Calculated properties

r2SCAN molecular dynamics gives one impact of a neutral 25 eV Ar atom on SiO2(101) (α-cristobalite), 4.9 nm⁻² single silanols + 4.9 nm⁻² added HCl (perpendicular incidence, path 1.69 Å from H lying 0.7 Å above the top and 1.79 Å from O lying at the top itself, slab temperature 0 K, depths referenced to the highest host atom, positive downward) (remark: one trajectory, not a mean) a depth of the projectile (at 1.2 fs) of -4.83 Å, a depth of the projectile (at 7.1 fs) of -4.18 Å, a depth of the projectile (at 13 fs) of -3.53 Å, a depth of the projectile (at 18.9 fs) of -2.88 Å, a depth of the projectile (at 24.9 fs) of -2.24 Å and a depth of the projectile (at 30.9 fs) of -1.59 Å.
r2SCAN molecular dynamics predicts that one impact of a neutral 50 eV Ar atom on surface-fluorinated monoclinic HfO2(-111) (F areal density 18.3 nm⁻²) (along the surface normal, aimed 0.1 Å off the outermost atom (F), line of flight 0.08 Å from F located 1.8 Å above the top and 0.69 Å from Hf at the top, substrate at 0 K, depths positive below the host's highest atom, negative above) (remark: one trajectory, not a mean) has a depth of the projectile (at 0.8 fs) of -5.00 Å, a depth of the projectile (at 5 fs) of -4.35 Å, a depth of the projectile (at 9.2 fs) of -3.70 Å, a depth of the projectile (at 13.7 fs) of -3.06 Å, a depth of the projectile (at 17.1 fs) of -2.69 Å and a depth of the projectile (at 22.4 fs) of -2.40 Å.
r2SCAN molecular dynamics predicts that one impact of a neutral 25 eV Ar atom on mixed H/F-terminated Si(111) obtained by exchanging 5.2 H per nm² for F on the fully H-capped top Si atoms (normally incident, aimed 1.28 Å from F at height 1.6 Å and 1.25 Å from Si at depth 0.1 Å, substrate temperature 0 K, depths relative to the highest substrate atom, negative above it) (remark: one trajectory, not a mean) has a depth of the projectile (at 1.2 fs) of -4.52 Å, a depth of the projectile (at 7.1 fs) of -3.88 Å, a depth of the projectile (at 13 fs) of -3.23 Å, a depth of the projectile (at 19 fs) of -2.61 Å, a depth of the projectile (at 21.5 fs) of -2.37 Å and a depth of the projectile (at 25.5 fs) of -2.02 Å.
r2SCAN molecular dynamics predicts that one impact of a neutral 25 eV Cl atom on rearranged form of amorphous Si3N4 with NH2 and NH (incident along the normal, on a line that passes 1.12 Å from N 4.2 Å below the top and 0.41 Å from Si 5.2 Å below the top, slab at 0 K, depths below the host's highest atom, negative above it) (remark: one trajectory, not a mean; a learned potential made the glass) has a depth of the projectile (at 0.8 fs) of -1.04 Å, a depth of the projectile (at 6.1 fs) of -0.41 Å, a depth of the projectile (at 11.4 fs) of 0.22 Å, a depth of the projectile (at 16.8 fs) of 0.85 Å, a depth of the projectile (at 22.1 fs) of 1.48 Å and a depth of the projectile (at 27.5 fs) of 2.11 Å.